We ran r²SCAN on Si: silicon with 1 B, 1 N and 2 H added, and 1 Si removed, structure dc87a0 and found that its energy change from the start is -3.44 eV.
When HfO2: monoclinic HfO2 with 1 O and 1 H added, in charge state +1, structure 46d064 is calculated with r²SCAN, the energy change from the start is 0.20 eV.
When 4H-SiC with the addition of 2 N and 1 Si (structure 000061) is calculated with PBEsol, the energy change from the start is -0.54 eV.